{"compound": "barium niobium oxide Ba4Nb3O12", "space_group": "P6_3mc", "method": "r2SCAN", "atomic volume [Å^3/atom]": 14.9}
{"compound": "copper beryllium gallium telluride CuBe2GaTe4", "space_group": "I-4", "method": "HSE06", "calculated smallest direct gap [eV]": 1.87}
{"compound": "niobium cobalt silicide NbCoSi", "space_group": "F-43m", "method": "r2SCAN", "modulus of elasticity in shear [GPa]": 118, "E-modulus [GPa]": 297}
{"compound": "Fe5Co3", "space_group": "Im-3m", "method": "r2SCAN, from the Fermi surface", "average Drude plasma frequency [eV]": 6.13}
{"compound": "H2BPO5", "space_group": "P1", "system": "scheme: MBD, parts: layers", "method": "HSE06 without dispersion (on r2SCAN+D4's structures)", "exfoliation energy per unit area from dispersion-uncorrected HSE06 [meV/Å²]": 32.4}
{"compound": "SrGe2B2O8", "space_group": "Pnma", "method": "r2SCAN", "E_form [eV atom⁻¹]": -2.42}
{"compound": "ZnFeSi2N4", "space_group": "P21", "method": "r2SCAN", "modulus of elasticity in shear [GPa]": 111, "E-modulus [GPa]": 284}
{"compound": "intermetallic CaPd6Bi", "space_group": "P-6m2", "method": "r2SCAN", "E_form [eV atom⁻¹]": -0.38}